LDA predicts that Al4PAs3 (Cc, #9) has a hole conductivity effective mass (directional harmonic mean) of 0.240 mₑ.
r²SCAN gives CdBe3S2Te2 (Cmm2, #35) (remark: doubtful) a hole conductivity effective mass (directional harmonic mean) of 0.367 mₑ.